Crystal, Space group, Method, Remark, Energy relative to the composition-weighted average of Ag3TlTiS4 and Au3TlTiS4 in their P-43m forms [meV atom⁻¹]
TiTlAu2AgS4, "P-42m, no. 111", vdW-DF-cx, doubtful: the cell and its end members may not have kept one structure, 0.437